Compound & Space group & System & Functional & Result \\
\hline
SmTiO2N & Pmc2_1, No. 26 & - & r²SCANh & ΔHf -3.0 eV atom⁻¹ \\
Co3Ni2AuTe2 & P3m1 & (0001) surface & r2SCAN & γ_surf 0.1 J m-2 \\
Cu28Zn12Ga11 & R3m, No. 160 & - & r2SCAN & average volume per atom 13 A^3/atom \\
K3Bi3SnS8 & R-3m, No. 166 & - & r²SCAN+rVV10 & average volume per atom 28 A^3/atom \\